Calculated properties

Calculations on the reaction Al(acac)2* + F* + Sn(acac)2(g) → Al(acac)3* + SnF(acac)(g) at a top Al atom (originally bonded to 2 O and 2 F) on amorphous Al₂O₃ surface with an F coverage of 7.2 nm⁻² (simulation cell with a 1.11 nm² cross-section parallel to the surface) with HSE06-D3(BJ)//r²SCAN+rVV10 (remark: not checked against measurements; a state may be metastable; crowded by its periodic images; one patch of a glass that a learned potential made; the surface is metastable, as it has a lower form) yield a reaction energy of the ligand's uptake of 0.28 eV.